r²SCAN with spin-orbit coupling predicts that ZrAs₂ (zirconium diarsenide) in Pnma, orthorhombic has a k-space separation of the Weyl nodes closest to the Fermi level (r2SCAN) of 0.00 Å⁻¹.